| formula | space group | method | result |
|---|---|---|---|
| Ba2ZnNpS5 | Cmc21 | r2SCAN+rVV10 | first-neighbor distance r(Zn–S) 2.25 Å; first-neighbor distance r(Np–S) 2.61 Å; first-neighbor distance r(Ba–S) 3.06 Å |
| Eu2H2IBr | P4mm | r2SCAN+rVV10 | first-neighbor distance r(Eu–H) 2.41 Å; first-neighbor distance r(Eu–Br) 3.12 Å; first-neighbor distance r(Eu–I) 3.34 Å |
| CaZnO2 | P3121 | r²SCAN | first-neighbor distance r(Zn–O) 1.92 Å; first-neighbor distance r(Ca–O) 2.28 Å |
| KBaCrCl6 | P-31c | r2SCAN+U+rVV10 | first-neighbor distance r(Cr–Cl) 2.37 Å; first-neighbor distance r(Ba–Cl) 3.07 Å; first-neighbor distance r(K–Cl) 3.08 Å |
| C4H9N3O6 | P1 | r2SCAN+rVV10 | first-neighbor distance r(H–N) 1.01 Å; first-neighbor distance r(H–O) 1.03 Å; first-neighbor distance r(C–H) 1.09 Å; first-neighbor distance r(C–O) 1.22 Å; first-neighbor distance r(O–N) 1.24 Å |
| La6RuAu5 | Immm | r²SCAN | first-neighbor distance r(La–Ru) 3.07 Å; first-neighbor distance r(La–Au) 3.17 Å |
| Rb2Be3S4 | Ibam | r²SCAN | first-neighbor distance r(Be–S) 2.13 Å; first-neighbor distance r(Rb–S) 3.34 Å |
| ThIrBi | F-43m | r2SCAN+rVV10 | first-neighbor distance r(Ir–Bi) 2.94 Å; first-neighbor distance r(Th–Ir) 2.94 Å |
| Rb2PuHfTe4 | P2/m | r2SCAN+rVV10 | first-neighbor distance r(Hf–Te) 2.94 Å; first-neighbor distance r(Pu–Te) 3.14 Å; first-neighbor distance r(Rb–Te) 3.52 Å |
| ReIr3 | P63/mmc | r²SCAN | first-neighbor distance r(Re–Ir) 2.69 Å |
| C16H10N4 | P21/c | r2SCAN+rVV10 | first-neighbor distance r(C–H) 1.08 Å; first-neighbor distance r(C–N) 1.31 Å |
| V4AlC2As | P-6m2 | r²SCAN | first-neighbor distance r(V–C) 2.02 Å; first-neighbor distance r(V–As) 2.50 Å; first-neighbor distance r(V–Al) 2.74 Å |
| Sc2MgCu3 | P-3m1 | r²SCAN | first-neighbor distance r(Mg–Cu) 2.72 Å; first-neighbor distance r(Sc–Cu) 2.74 Å |
| CaPd2Al5 | Immm | r²SCAN | first-neighbor distance r(Pd–Al) 2.41 Å; first-neighbor distance r(Ca–Pd) 3.21 Å |
| TmYAg2Te4 | Cmm2 | r2SCAN+rVV10 | first-neighbor distance r(Ag–Te) 2.87 Å; first-neighbor distance r(Tm–Te) 2.98 Å; first-neighbor distance r(Y–Te) 3.03 Å |
| Rb2HgTeSe | P21/m | r2SCAN+rVV10 | first-neighbor distance r(Hg–Se) 2.51 Å; first-neighbor distance r(Hg–Te) 2.84 Å; first-neighbor distance r(Rb–Se) 3.30 Å |